crystal & symmetry & functional & magnetization M [Bohr magnetons per atom] \\
\hline
NaMgZn2GaO5 & P21 & DFT-r2SCAN & 0.00 \\